Simulation summary

Q: What does DFT-PBEsol give for Au substituting for Ni in Y2PtNiC (P4/mmm) (1 in 6)?
A: The lattice constant a is 4.902 Å, the lattice constant c is 3.644 Å, the mean distance from the doped site to its 2 nearest neighbours is 1.991 Å and the change in volume per atom is 1.684 %.

Q: What does DFT (r2SCAN) give for platinum-site nickel (Ni_Pt) in rhombohedral Pt6Ga8Ge (R-3) (sublattice concentration 1/12)?
A: The lattice constant a is 7.326 Å, the lattice constant c is 15.76 Å, the mean distance from the doped site to its 11 nearest neighbours is 2.651 Å and the change in volume per atom is -1.354 %.

Q: What does DFT (r2SCAN) give for Ta2Nb5Pd (I4/mmm)?
A: The lattice constant a is 6.549 Å, the lattice constant c is 6.526 Å, the density is 11.07 g/cm³, the mean distance to the nearest neighbour is 2.833 Å and the mean distance from Ta to its 8 nearest neighbours is 2.833 Å.

Task: estimate the DFT (r2SCAN) result for titanium-site vanadium (14-fold site) in trigonal Ti10Sn7 (P-31m) (sublattice concentration 1/20).
Answer: lattice constant a 8.180 Å, lattice constant c 5.564 Å, mean distance from the doped site to its 14 nearest neighbours 3.035 Å and change in volume per atom -0.675 %